formula, symmetry, case, functional, remark, result
interstitial Cl near the interface of Si4O5N2 on Si(001), -, "0.1 Å into the Si from interface 2, bonded to 1 Si at charge +1, bonded to 1 Si at charge -1", TASK, one site in one model; includes a wider rearrangement of the stack; the defect moves or rebonds away from this site; not converged with the cell's size; the same calculation in HSE06 missed its lab check, (+1/-1) charge transition level above the Si VBM 0.36 eV
"amorphous multicomponent oxide with In, Ga and Zn cations in a mole ratio of 4:1:1", -, "O atom (bonded to 3 In at 2.11 to 2.16 Å), defect-free, quenched sample 5", r2SCAN, such values missed their lab check; a learned potential made the glass, ¹⁷O quadrupolar coupling constant C_Q 3.08 MHz; η (EFG) 0.46
diamond cubic Si, -, "Se_Si-Au_Si complex, charge +1, spin 1, about C3v symmetry, nucleus: Si with 4 Si at 2.35 to 2.36 Å, 5.84 Å from the atom with the most spin, mean of 3 alike", DD-PBE0 on HSE06 geometries, the ground state is unsure, Voronoi spin population of the atom 0.020 electrons
"bond-breaking step RhCl(CO)2* → Rh(CO)2* + Cl* on silicon-precovered rhodium (211), 3.7 Si nm⁻²", -, 1.07 nm² cell, rev-vdW-DF2, "this method missed its lab check on clean surfaces' barriers; a bond is so stretched that an adsorbate may be little more than its pieces; a ligand is bound by another atom than usual; an adsorbed state may be short-lived; it may split as it lands; no saddle, as the path falls straight to the products; the top lies below the separated reactants or products", E_a along the proposed path (from the adsorbed reactant) -0.03 eV
bare Cu2O(111), -, "reaction WF6 → WF5* + F* (dissociative adsorption), 1.24 nm² cell", r2SCAN+rVV10, not checked against measurements; this state isn't the lowest in HSE06, "reaction energy referenced to the separated reactants, for the most favourable site found -1.60 eV"
zinc blende InP, No. 216, "P_In-C_P complex, charge 0, spin 1/2, about Cs symmetry, nucleus: P with 1 P at 2.37 Å and 3 In at 2.60 to 2.67 Å, 3.8 Å from the atom with the most spin, mean of 2 alike", DD-PBE0 on HSE06 geometries, the isotropic part lacks core polarization, isotropic hfcc a(³¹P) 184 MHz; ³¹P anisotropic hyperfine coupling constant b (A∥ = a + 2b) 20.2 MHz
amorphous Ga-Zn oxide (Ga:Zn = 1:5), -, "O atom (bonded to 4 Zn; 2.88 Å from the defect) at an O vacancy (charge +2; the missing O was bonded to 1 Ga and 3 Zn; nearest metals Zn at 2.3 Å, Zn at 2.4 Å, Zn at 2.5 Å, Ga at 3.1 Å and Zn at 3.4 Å)", r2SCAN, such values missed their lab check; a learned potential made the glass; includes a lasting rearrangement of the glass, ¹⁷O quadrupolar coupling constant C_Q -0.84 MHz; η (EFG) 0.30
MoSi2, No. 139, "brittle cleavage along a (001) sheet of Cr solutes occupying Mo lattice sites, C11b structure, 2.44 Cr per nm² or 1 per 4 primitive cells of the plane, neutral cell, cut between atomic planes 1.33 Å apart, with Si outermost on both sides, with Cr on the relaxed surface after cleaving", r2SCAN, -, workfunction (of the face with Cr) 4.6 eV
TaAl3, No. 139, "D022 structure, in compression along [100], other stresses relaxed", r2SCAN, -, stiffness of the softest long-wavelength acoustic mode at 10% compressive strain 36.2 GPa
amorphous ZrSiO4, -, "reaction Si-O + H2 → Si-H + H-O of one molecule with one Si-O bond, at one 1.59 Å bond picked for a low transition state, with the attacked Si bonded to 4 O, and the leaving O to 1 Si and 1 Zr at an angle of 126° to the bond", rev-vdW-DF2 on r2SCAN+rVV10 geometries, "barely checked against measurements; a learned potential made the glass; other bonds change too; probably about 0.2 eV too low, to judge by coupled cluster on molecules; the search is unsure in glasses with a metal; the highest of 2 saddles; the attacked bond doesn't fully break", TS energy (relative to the isolated molecule and bare glass) 1.37 eV; E_TS − E(lowest state of the molecule beside the bond) 1.19 eV
"TiO2 in the rutile structure with Ti partially replaced by In and Mo (2 and 1, respectively, in 16 formula units)", -, "lowest arrangement found, stress-free, space group P1", r2SCAN+rVV10, not checked against measurements; the rutile cell can't hold a distortion that may lower it, effective coordination number (ECN) of indium 6; maximum indium offset with respect to its site in the ideal structure 0.08 Å; average distance from Mo to its bonded neighbors 1.885 Å; shortest nearest-neighbour bond length at Mo sites 1.813 Å; effective coordination number (ECN) of molybdenum 5.4; maximum molybdenum offset with respect to its site in the ideal structure 0.16 Å
the reaction MoO2(acac)2* → MoO2(CH3C(O)CHC(CH2)O)(acac)* + H* on Mo(321) precovered with 5.4 CH3 per nm², -, "1.67 nm² cell, acac: acetylacetonate", rev-vdW-DF2, "this method missed its lab check on clean surfaces' barriers; a stray imaginary mode, so a lower structure may lie near; the layer rearranges into a higher form than its reference, and a lower one may exist; the search may have missed a lower arrangement of the layer; the clean surface was searched harder than the layer; it binds differently on the clean surface", "transition-state destabilization relative to the clean surface, both energies referenced to the gas (positive = less stable) 2.39 eV"
amorphous Na2Si2O5 network, -, "reaction Na-O + NH3 → Na-NH2 + H-O of one molecule with one Na-O bond, at one 2.27 Å bond picked for a low transition state, with the attacked Na bonded to 4 O, and the leaving O to 1 Si and 3 Na at angles of 88°, 120° and 139° to the bond", PBE0-D3(BJ) on r2SCAN+rVV10 geometries, a learned potential made the glass; a higher saddle may lie on the way, computed zone-center band gap of the transition-state supercell 4.96 eV
isolated Al adatom at an Ag-alloyed B-type step edge on Al(111) (Ag in alternate edge sites), -, -, RPBE, "the same calculation in r2SCAN+rVV10 missed its lab check on barriers; the adatom is metastable, as it's lower once it enters or rearranges the surface; the added element's arrangement is assumed", "activation energy for adatom hopping on the upper terrace 0.124 eV; diffusion barrier for hopping along the lower step edge 0.324 eV; E_a for step descent by hopping (initial state at the upper step edge) 0.308 eV; Ehrlich–Schwöbel barrier via hopping (saddle-point energy at the step minus that on the terrace) 0.313 eV; step-descent barrier by exchange, from the upper step edge 0.117 eV; Ehrlich–Schwoebel barrier for exchange (step-descent saddle energy minus terrace saddle energy) 0.122 eV"
gaseous Ni(OH)(acac), -, name: (acetylacetonato)(hydroxo)nickel, binary-encounter-Bethe (BEB) theory on G0W0 levels//ωB97X-D3(BJ), not checked against measurements, total electron impact ionisation cross-section at 10 eV 0.133 Å²; total electron impact ionisation cross-section at 12 eV 0.760 Å²; total electron impact ionisation cross-section at 15 eV 2.31 Å²; total electron impact ionisation cross-section at 20 eV 6.15 Å²; total electron impact ionisation cross-section at 30 eV 12.2 Å²; total electron impact ionisation cross-section at 50 eV 18.1 Å²
fluorinated monoclinic HfO2(-111) surface at a F coverage of 18.3 nm⁻², -, "ligand transfer F* + SnCl4 → Cl* + SnFCl3, which hands Cl to a top Hf atom (originally bonded to 5 F and 3 O), 1.31 nm² cell", rev-vdW-DF2//r2SCAN+rVV10, "r2SCAN+rVV10 missed its lab check on barriers; a higher saddle may lie on the way; a lower path may exist; the saddle may be that of another motion; the starting site has a lower form; the surface is metastable, as it has a lower form", activation energy from the adsorbed state 0.83 eV; transition-state energy vs. reactants at infinite separation 0.43 eV; backward barrier from the adsorbed product state 0.56 eV
"Ge(100)-(2×1) with one SH and one H on each dimer, all SH on the same side of the dimer row", -, "etch step (*Ge)2(*GeH)Ge(SH) + HF(g) + HF(g) → (*Ge)2GeF(SH) + *GeH2 + HF(g) (HF breaking the Ge-Ge dimer bond, with a second HF as the proton's relay), at a site where one Ge atom starts bonded to S at 2.26, Ge at 2.45, Ge at 2.46, Ge at 2.50 Å, 1.28 nm² cell", HSE06-D3(BJ)//r2SCAN+rVV10, r2SCAN+rVV10 missed its lab check on barriers; the relay never takes the proton, activation energy from the adsorbed state 1.76 eV; transition-state energy vs. reactants at infinite separation 0.90 eV; backward barrier from the adsorbed product state 1.55 eV
non-crystalline In-Ga oxide of metal composition In:Ga = 1:2, -, "O atom (of a hydroxyl; neighbours Ga at 1.85 Å (which has 4 O), In at 2.20 Å (6 O); H at 1.003 Å; 1.0 Å from the defect) at interstitial H (charge +1; as a hydroxyl; nearest metals Ga at 2.4 Å, Ga at 2.5 Å, In at 2.6 Å, Ga at 2.9 Å and In at 3.3 Å)", r2SCAN, such values missed their lab check; a learned potential made the glass; includes a lasting rearrangement of the glass, ¹⁷O quadrupolar coupling constant C_Q 6.49 MHz; η (EFG) 0.67
pre-reactive complex for the protonolysis reaction W(CH3O)Br4 + CH3OH → W(CH3O)2Br3 + HBr in the gas phase, -, doublet, PBE0-D3(BJ)//ωB97X-D3(BJ), not checked against measurements; strong spin-orbit coupling is left out, enthalpy at 298 K with respect to the infinitely separated reactants -85.3 kJ/mol
"aqueous conversion of [Co(C3H3O4)(H2O)5]²⁺ (octahedral, singlet, ligand bound by 1 carboxyl O, protonated at carboxyl O) to [Co(C3H3O4)(H2O)4]²⁺ (octahedral, singlet, ligand bound by 2 carboxyl O, protonated at carboxyl O)", -, "balanced by liquid water; ligand, in any protonation state: malonate", PBE0-D3(BJ)/SMD//B3LYP-D4 with no outer waters, not checked against measurements, ΔG°(25 °C) 2.5 kJ/mol
GaSb, No. 216, "zinc on the gallium sublattice at the Ga-core 30° Shockley partial dislocation, Burgers vector 1/6⟨112⟩, line along ⟨110⟩, glide plane (111), core structure: glide set, with its core atoms paired along the line, one defect per 17.3 Å of line", HSE06 on r2SCAN geometries, "the same calculation in r2SCAN missed its lab check in Si; includes the potential of a charged line, which depends on the cell; an electronic state is unsure", "segregation energy to the dislocation with E_F at VBM + 0.1 eV, sign chosen so that positive means attraction 0.44 eV; segregation energy to the dislocation with E_F at VBM + 0.69 eV, sign chosen so that positive means attraction 0.02 eV"
clean rutile TiO2 (110) surface, -, "ordered monolayer of the carboxylic acid C8H8O2 (R-COOH → RCOO* + H*, R = benzyl, H* on a surface anion)", optB88-vdW on rev-vdW-DF2 geometries, "not checked against measurements; sensitive to the slab's thickness; a small difference, which magnifies errors; at one density or more, not every molecule is bonded to the surface; at one density or more, protons moved, so the layer isn't quite the equation's product", energy change per molecule added on taking the packing density from 3.49 to 5.23 per nm² (negative if energy is released) -0.9 eV
monoclinic ZrO2, P21/c, "Pb on Zr's site, charge +1, spin 1/2, about C1 symmetry, nucleus: O with 3 Zr at 2.06 to 2.14 Å, 4.94 Å from the atom with the most spin", r2SCAN on HSE06 geometries, in a test radical the isotropic part was over 25% off the all-electron value, "¹⁷O isotropic hyperfine coupling constant -5.50 MHz; axial component of the ¹⁷O hyperfine tensor, (A∥ − A_iso)/2 -5.64 MHz"
fluorine substituting for oxygen in amorphous indium gallium oxide with In:Ga = 1:5, -, "mean over sites, Fermi level at the conduction band minimum, against ½F2 and ½O2", HSE06, a learned potential made the glass; not checked against measurements, energy of formation for charge state +1 -0.21 eV
diffusion of the interstitial N in bulk C54 TiSi2, -, -, r2SCAN, this method missed its lab check, activation barrier for migration 0.93 eV
Mo(NH3)P* dissociation to Mo(NH3)* and P* on the Mo/N termination of β-Mo2N(001), -, -, rev-vdW-DF2, this method puts whole depositions too far uphill, reaction energy with each species adsorbed separately 0.10 eV
gas-phase protolysis YCp3 + CH3OH → Y(CH3O)Cp2 + CpH, -, -, PBE0-D3(BJ)//ωB97X-D3(BJ), the same calculation in ωB97M-V missed its lab check on activation energies; the saddle lies below the separated products, 298 K activation enthalpy for the singlet channel measured from the separated-reactant asymptote -4.2 kJ/mol
aqueous cleavage of the Si-Si bond of SiF-Si across the dimer of a nine-atom cage cut from Si(100) and capped with H (a cluster model of silicon) by F⁻, -, "3 further explicit waters, etchant at 1 mol/L, associative path", ωB97M-V/C-PCM//B3LYP-D4, this method missed its lab check; the change with temperature is unreliable, per-bond log10 TST rate (rate in s⁻¹) for 1 M etchant at T = 80 °C 6.5
HfZrO4, No. 7, "V_O-Sc_Hf complex, polar orthorhombic phase, Hf and Zr in alternate (001) planes, charge 0, spin 1/2, on the O site with 2 Hf and 1 Zr at a mean 2.11 Å, about C1 symmetry, nucleus: Sc with 6 O at 2.11 to 2.29 Å, part of the defect, 3.91 Å from the atom with the most spin", PBEsol on HSE06 geometries, -, Voronoi spin population of the atom 0.194 electrons
gallium vacancy near the interface of Al2O3 with the As-terminated (001) surface of In0.5Ga0.5As, -, "5.4 Å into the In0.5Ga0.5As from interface 1, the upper As-terminated (001) face of In0.5Ga0.5As against Al2O3", HSE06, one site in one model; one charge is only metastable; the defect moves or rebonds away from this site; this method missed its lab check, Fermi level position above the In0.5Ga0.5As VBM where the stable charge state changes between +3 and +1 -0.10 eV; Fermi level position above the In0.5Ga0.5As VBM where the stable charge state changes between +2 and +1 -0.31 eV; Fermi level position above the In0.5Ga0.5As VBM where the stable charge state changes between +1 and 0 0.84 eV; Fermi level position above the In0.5Ga0.5As VBM where the stable charge state changes between +1 and -3 0.58 eV
GeAsSe, No. 52, Bi_Se, DD-RSH-CAM, -, nearest-neighbor Bi-Ge distance (charge state -1) 2.65 Å; displacement of Bi from the lattice site in charge state -1 0.42 Å
bixbyite Y2O3, -, "Zr_Y-F_O complex, charge +1, spin 1/2, on the Y site with 6 O at a mean 2.28 Å, about C1 symmetry, nucleus: Zr with 5 O at 2.06 to 2.25 Å, part of the defect and with the most spin", DD-PBE0 on HSE06 geometries, "hardly checked against measurements for such a metal; much of the isotropic part may be the PAW potential's error; the isotropic part is numerically unsure by about 3 MHz; the orbital term is left out, and may be large; the isotropic part lacks core polarization", a_iso(⁹¹Zr) -192 MHz